Task: estimate the r²SCAN+DMFT at 600 K with no U on the anions, paramagnetic, from the conductivity under 0.5 eV result for PrTiN2 [Pmmn] (double counting: following, bands: r2scan, kelvin: 600, wavelength: 5000).
Answer: plasma energy ħω_p from σ1(ω) below 0.5 eV in dynamical mean-field theory 4.11 eV

Q: What does r²SCAN+DMFT at 600 K with no U on the anions and a fixed double counting, paramagnetic, from the conductivity under 0.5 eV give for Zn6Mn5Ge2SiN14 [P1] (double counting: fixed, bands: r2scan, kelvin: 600, wavelength: 5000)?
A: The plasma energy ħω_p from σ1(ω) below 0.5 eV in dynamical mean-field theory is 2.35 eV.

Task: estimate the r²SCAN+DMFT at 600 K with a fixed double counting, paramagnetic, from the conductivity under 0.5 eV result for DyFe2Co9 [P4/mbm].
Answer: plasma energy ħω_p from σ1(ω) below 0.5 eV in dynamical mean-field theory 5.05 eV

Task: estimate the r²SCAN+DMFT at 600 K with no U on the anions and a fixed double counting, paramagnetic, from the conductivity under 0.5 eV result for LiCu2Mn6Te9 [P3m1].
Answer: plasma energy ħω_p from σ1(ω) below 0.5 eV in dynamical mean-field theory 2.70 eV

Task: estimate the r²SCAN+DMFT at 600 K with no U on the anions, paramagnetic, from the conductivity under 0.5 eV result for N3 Sc1 Ti2 [Immm, #71] (double counting: following, bands: r2scan, kelvin: 600, wavelength: 633).
Answer: plasma energy ħω_p from σ1(ω) below 0.5 eV in dynamical mean-field theory 6.06 eV

Task: estimate the r²SCAN+DMFT at 600 K with no U on the anions and a fixed double counting, paramagnetic, from the conductivity under 0.5 eV result for Mg7 N16 Ti9 [R-3m, #166] (double counting: fixed, bands: r2scan, kelvin: 600, wavelength: 5000).
Answer: plasma energy ħω_p from σ1(ω) below 0.5 eV in dynamical mean-field theory 2.80 eV

Task: estimate the r²SCAN+DMFT at 600 K with no U on the anions, paramagnetic, from the conductivity under 0.5 eV result for Cl2 N2 Ti3 [R-3m, #166] (double counting: following, bands: r2scan, kelvin: 600, wavelength: 633).
Answer: plasma energy ħω_p from σ1(ω) below 0.5 eV in dynamical mean-field theory 3.45 eV

Task: estimate the r²SCAN+DMFT at 600 K with no U on the anions and a fixed double counting, paramagnetic, from the conductivity under 0.5 eV result for lithium iron arsenide (LiFeAs) [P4/nmm, #129] (double counting: fixed, bands: r2scan, kelvin: 600, wavelength: 5000).
Answer: plasma energy ħω_p from σ1(ω) below 0.5 eV in dynamical mean-field theory 2.49 eV

Task: estimate the r²SCAN+DMFT at 600 K with U = 6 eV and no U on the anions, paramagnetic, from the conductivity under 0.5 eV result for Ni11GaGe6O24 [P-3m1] (u: 6.0, double counting: following, bands: r2scan, kelvin: 600, wavelength: 5000).
Answer: plasma energy ħω_p from σ1(ω) below 0.5 eV in dynamical mean-field theory 1.57 eV

Q: What does r²SCAN+DMFT at 600 K with no U on the anions, paramagnetic, from the conductivity under 0.5 eV give for N8 Sc3 Ti4 [R-3m, #166] (double counting: following, bands: r2scan, kelvin: 600, wavelength: 5000)?
A: The plasma energy ħω_p from σ1(ω) below 0.5 eV in dynamical mean-field theory is 3.49 eV.

Q: What does r²SCAN+DMFT at 600 K with no U on the anions, paramagnetic, from the conductivity under 0.5 eV give for Mn2 Na1 Te3 [P-3m1, #164] (double counting: following, bands: r2scan, kelvin: 600, wavelength: 5000)?
A: The plasma energy ħω_p from σ1(ω) below 0.5 eV in dynamical mean-field theory is 2.38 eV.

Task: estimate the r²SCAN+DMFT at 600 K with no U on the anions and a fixed double counting, paramagnetic, from the conductivity under 0.5 eV result for Ba1 La1 Nb1 O6 V1 [P-42_1m, #113] (double counting: fixed, kelvin: 600, wavelength: 555).
Answer: plasma energy ħω_p from σ1(ω) below 0.5 eV in dynamical mean-field theory 1.82 eV

Q: What does r²SCAN+DMFT at 600 K with no U on the anions, paramagnetic, from the conductivity under 0.5 eV give for O9 Sr3 Ta1 Ti2 [P-3c1, #165] (double counting: following, bands: r2scan, kelvin: 600, wavelength: 5000)?
A: The plasma energy ħω_p from σ1(ω) below 0.5 eV in dynamical mean-field theory is 2.57 eV.

Task: estimate the r²SCAN+DMFT at 600 K with no U on the anions, paramagnetic, from the conductivity under 0.5 eV result for Mn2NTe [P4/nmm] (double counting: following, bands: r2scan, kelvin: 600, wavelength: 5000).
Answer: plasma energy ħω_p from σ1(ω) below 0.5 eV in dynamical mean-field theory 2.16 eV

Task: estimate the r²SCAN+DMFT at 600 K with no U on the anions, paramagnetic, from the conductivity under 0.5 eV result for ZrMoN2 [Pnma].
Answer: plasma energy ħω_p from σ1(ω) below 0.5 eV in dynamical mean-field theory 3.79 eV